r2SCAN run on SrCaO2 [P4/mmm], at 300 K finished: cubic forces at classical thermal displacements percent of harmonic = 14, four phonon percent of heat carrying phonons scattering = 15, tunnelling percent of conductivity = 4